Simulation summary

| Compound | Symmetry | lab value | Theory | Remark | B/G | vl [km/s] | S-wave velocity VS [km/s] | Mean acoustic wave velocity [km/s] | ΘD [K] | Minimum lattice thermal conductivity κ_min [W/m·K] |
|---|---|---|---|---|---|---|---|---|---|---|
| Ca4SnS5 | I4/mmm | - | r²SCAN | - | 1.56 | 6.01 | 3.53 | 3.92 | 407 | 0.89 |
| majindeite (Mg2Mo3O8) | - | - | r²SCAN+U | - | 2.11 | 7.34 | 3.95 | 4.41 | 591 | 1.7 |
| UIn3 | Pm-3m | Debye temperature 174 K (AuCu3 type, powder, 0 K, calorimetric, approximate, not corrected for antiferromagnetic contribution, low-temperature specific heat) | r²SCAN | metallic, and in good metals electrons carry most of the heat | 1.58 | 3.62 | 2.12 | 2.35 | 240 | 0.51 |
| Nd3FeO6 | Cmc2_1 | - | r²SCAN+U | - | 2.46 | 5.69 | 2.92 | 3.27 | 395 | 1.1 |
| tetragonal sodium niobium oxide | P4/mbm | - | r²SCAN | - | 1.31 | 8.05 | 4.96 | 5.47 | 713 | 1.9 |
| SrMg2Ga2N4 | Cm | - | r²SCAN | - | 1.74 | 6.92 | 3.95 | 4.39 | 558 | 1.5 |
| Y2Ti2O5Te2 | I4/mmm | - | r²SCAN+rVV10 | metallic, and in good metals electrons carry most of the heat | 1.69 | 4.59 | 2.64 | 2.93 | 334 | 0.80 |
| bismuth scandate | R3c | - | r²SCAN | - | 1.99 | 4.40 | 2.42 | 2.70 | 335 | 0.89 |
| Ru4CuGa5 | P4/mmm | - | r²SCAN | metallic, and in good metals electrons carry most of the heat | 2.28 | 5.58 | 2.93 | 3.28 | 411 | 1.1 |
| niobium trisulfide | P2_1/c | - | r²SCAN+rVV10 | - | 1.66 | 4.54 | 2.62 | 2.91 | 323 | 0.76 |
| KSrCuH4 | P2_1/m | - | r²SCAN | - | 1.87 | 3.72 | 2.08 | 2.31 | 272 | 0.68 |
| Ba2AgAu2 | C2/m | - | r²SCAN | metallic, and in good metals electrons carry most of the heat | 2.35 | 2.55 | 1.33 | 1.49 | 141 | 0.29 |
| CuCd2(PO4)2 | P-1 | - | r²SCAN | - | 2.80 | 5.04 | 2.48 | 2.78 | 355 | 1.0 |
| Ta4Nb4Rh | I4/mmm | - | r²SCAN | metallic, and in good metals electrons carry most of the heat | 3.23 | 4.77 | 2.23 | 2.51 | 289 | 0.77 |
| HfZrGa2 | I-4m2 | - | r²SCAN | metallic, and in good metals electrons carry most of the heat | 1.51 | 5.17 | 3.06 | 3.39 | 380 | 0.89 |
| Na2Mg2FeH8 | Pbam | - | r²SCAN | - | 1.31 | 6.62 | 4.07 | 4.49 | 626 | 1.8 |